Q: What does GGA-PBE give for Fe substituting for Ru (next to 8 Al and 2 Co) in Ru2CoCuAl8 [P4/mmm] (1 in 8)?
A: The mean density of states in a window of roughly ±0.4 eV centred on E_F is 0.415 states/eV per atom.

Q: What does PBE+D3(BJ) give for 1T-TiS2 [#164] (ε_biaxial = +1.5%, strain plane (0001))?
A: The mean density of states in a window of roughly ±0.4 eV centred on E_F is 0.207 states/eV per atom.

Q: What does GGA-PBE give for TaSn2S6 [#164]?
A: The mean density of states in a window of roughly ±0.4 eV centred on E_F is 0.209 states/eV per atom.

Q: What does r²SCAN give for beta-Sn [#141]?
A: The mean density of states in a window of roughly ±0.4 eV centred on E_F is 0.433 states/eV per atom.

Q: What does GGA-PBEsol give for Zr3CN2 [#164]?
A: The mean density of states in a window of roughly ±0.4 eV centred on E_F is 0.303 states/eV per atom.

Q: What does GGA-PBEsol give for Ta6Ni16Si7 [#225]?
A: The mean density of states in a window of roughly ±0.4 eV centred on E_F is 0.615 states/eV per atom.

Q: What does r²SCAN give for a neutral missing Ag atom in LiAg2Al [#225] (supercell of 32 atoms)?
A: The mean density of states in a window of roughly ±0.4 eV centred on E_F is 0.276 states/eV per atom.

Q: What does GGA-PBE give for a neutral missing Be atom (10-fold site) in Be12Ti [#12] (supercell of 26 atoms)?
A: The mean density of states in a window of roughly ±0.4 eV centred on E_F is 0.224 states/eV per atom.

Q: What does GGA-PBE give for As substituting for Si in VSi2 [P3112] (1 in 18)?
A: The mean density of states in a window of roughly ±0.4 eV centred on E_F is 0.477 states/eV per atom.

Task: estimate the r²SCAN result for PdIrCo6 [#25].
Answer: mean density of states in a window of roughly ±0.4 eV centred on E_F 0.799 states/eV per atom, degree of spin polarisation around E_F -55.02 % and maximum spin magnetic moment on a single atom 2.025 μ_B

Task: estimate the r²SCAN result for TaVC2 [P4/mmm].
Answer: mean density of states in a window of roughly ±0.4 eV centred on E_F 0.498 states/eV per atom

Task: estimate the GGA-PBE result for a Pt dopant on a Cu site in SrCaCu2Sb2 [#164] (site fraction 1/8).
Answer: mean density of states in a window of roughly ±0.4 eV centred on E_F 0.126 states/eV per atom